Simulation summary

thermal ALD of Ir on Ir(111) from Ir(CH2CHCHCH2)Cp, then NH3, then H2, doses: 10 Pa for 2 s then 100 Pa for 10 s then 100 Pa for 10 s, with 5 s purges by a mean-field microkinetic model on optB88-vdW//rev-vdW-DF2 (worse than guessing on published processes) (remark: this model missed its lab check; the model has no sink for the precursor's carbon, so any that stays limits growth; no growth of Ir; that may be false, as this functional puts deposition too far uphill) => net Ir gain per ALD cycle at a substrate temperature of 100 °C 0.00 atoms/nm²
thermal ALD recipe for IrSi on silicon-terminated IrSi(011) (axis convention b < a < c) with Ir(acetylacetonate)(CO)2 dosed before Si3H8, doses: 10 Pa for 2 s then 100 Pa for 10 s, with 5 s purges, acac: acetylacetonate by a mean-field microkinetic model on r2SCAN+rVV10//rev-vdW-DF2 (worse than guessing on published processes) (remark: this model missed its lab check; growth from the precursor alone may be false; the precursor already loosens a ligand as it lands; the model has no sink for the precursor's carbon, so any that stays limits growth; saturation is unsure, as dense layers rebuild the surface; no growth of IrSi, with solid C favoured; that may be false, as this functional puts deposition too far uphill; not yet steady) => net Ir gain per ALD cycle at a substrate temperature of 100 °C 0.00 atoms/nm², net Si gain per ALD cycle at a substrate temperature of 100 °C 0.00 atoms/nm²